Within PET-OMAD-S (machine-learned potential), ordered CdS0.2Se0.4Te0.4 (R3m) is found to have a shear modulus (Hill average) of 23.94 GPa, a Young's modulus (Hill average) of 63.63 GPa, an elastic constant C11 of 90.72 GPa, an elastic constant C12 of 43.11 GPa, an elastic constant C13 of 51.03 GPa and an elastic constant C33 of 85.96 GPa. Within PET-OMAD-S (machine-learned potential), NbRuAs (F-43m) is found to have a formation energy of -0.46 eV/atom.